Calculations on the removal of one surface atom as SiCl4(g) on pristine (2×2) adatom–rest-atom Si(111) slab after HCl adsorption at 7.8 per nm² (1.53 nm² supercell) with rev-vdW-DF2//r2SCAN+rVV10 (remark: not checked against measurements; a rebuilt layer, which a real surface needn't reach; an upper bound) yield a removal energy at the easiest site found, with any ligands taken from the surface of 1.39 eV.
With rev-vdW-DF2//r2SCAN+rVV10, we obtain for the removal of one surface atom as ZrO2(g) on initially bare ZrN(100) with 7.2 × 10¹⁴ N cm⁻² replaced by O (0.84 nm² supercell) (remark: not checked against measurements; an upper bound) a removal energy at the easiest site found, with any ligands taken from the surface of 8.15 eV.
With r2SCAN+rVV10, we obtain for the removal of one surface atom as IrCl3(g) on initially unpassivated iridium (100) surface with chlorine adsorbed to an areal density of 20.4 atoms/nm² (1.18 nm² supercell) (remark: not checked against measurements; a rebuilt layer, which a real surface needn't reach; an upper bound; r2SCAN+rVV10's magnetism here may be an artefact) a removal energy at the easiest site found, with any ligands taken from the surface of 2.52 eV.
Calculations on the removal of one surface atom as AsO(g) on O-covered GaAs(110) at a coverage of 4.4 O atoms/nm², starting from the clean surface (1.35 nm² supercell) with RPBE//r2SCAN+rVV10 (remark: not checked against measurements; a rebuilt layer, which a real surface needn't reach; an upper bound) yield a removal energy at the easiest site found, with any ligands taken from the surface of 3.21 eV.
With rev-vdW-DF2//r2SCAN+rVV10, we obtain for the removal of one surface atom as NH3(g) on AlN(0001) with every outermost Al singly capped (OH:H2O = 3:1), after adsorptive uptake of 6.0 HCl nm⁻² (1.00 nm² supercell) (remark: not checked against measurements; a rebuilt layer, which a real surface needn't reach; an upper bound; the polar slab has an unscreened field; the starting surface has a lower form) a removal energy at the easiest site found, with any ligands taken from the surface of 0.84 eV.
With rev-vdW-DF2//r2SCAN+rVV10, we obtain for the removal of one surface atom as SiBr4(g) on 4H-SiC(0001) (top Si atoms each bonded to one H) after replacing 12.2 H/nm² with Br (0.98 nm² supercell) (remark: not checked against measurements; a rebuilt layer, which a real surface needn't reach; an upper bound; on the hexagonally stacked one of this polytype's two terraces) a removal energy at the easiest site found, with any ligands taken from the surface of -0.54 eV.
Calculations on the removal of one surface atom as Ag(g) on initially unpassivated silver (111) surface with nitrogen adsorbed to an areal density of 1.2 atoms/nm² (0.86 nm² supercell) with r2SCAN+rVV10 (remark: not checked against measurements; an upper bound) yield a removal energy at the easiest site found, with any ligands taken from the surface of 3.65 eV.
With r2SCAN+rVV10, we obtain for the removal of one surface atom as AuF3(g) on initially unpassivated gold (111) surface with fluorine adsorbed to an areal density of 20.6 atoms/nm² (0.87 nm² supercell) (remark: not checked against measurements; a rebuilt layer, which a real surface needn't reach; an upper bound) a removal energy at the easiest site found, with any ligands taken from the surface of 2.90 eV.
With r2SCAN+rVV10, we obtain for the removal of one surface atom as TiCl4(g) on rearranged form of bare C54-TiSi2(001), after adsorbing 7.7 Cl per nm² (1.57 nm² cell) (remark: not checked against measurements; a rebuilt layer, which a real surface needn't reach; an upper bound) a removal energy at the easiest site found, with any ligands taken from the surface of 1.62 eV.
Calculations on the removal of one surface atom as GeS(g) on Ge(100)-p(2×2) + 1.6 S/nm², adsorbed on the bare buckled-dimer surface (1.28 nm² supercell) with r2SCAN+rVV10 (remark: not checked against measurements; a rebuilt layer, which a real surface needn't reach; an upper bound) yield a removal energy at the easiest site found, with any ligands taken from the surface of 1.93 eV.
Calculations on the removal of one surface atom as MoBr4(g) on initially unpassivated molybdenum (211) surface with bromine adsorbed to an areal density of 12.4 atoms/nm² (0.97 nm² supercell) with r2SCAN+rVV10 (remark: not checked against measurements; a rebuilt layer, which a real surface needn't reach; an upper bound; r2SCAN+rVV10's magnetism here may be an artefact) yield a removal energy at the easiest site found, with any ligands taken from the surface of -0.26 eV.
Calculations on the removal of one surface atom as NH3(g) on GaN(0001) with every outermost Ga singly capped (OH:H2O = 3:1), after adsorptive uptake of 3.8 HCl nm⁻² (1.05 nm² supercell) with HSE06//r2SCAN+rVV10 (remark: not checked against measurements; a rebuilt layer, which a real surface needn't reach; an upper bound; the polar slab has an unscreened field; the starting surface has a lower form) yield a removal energy at the easiest site found, with any ligands taken from the surface of 1.15 eV.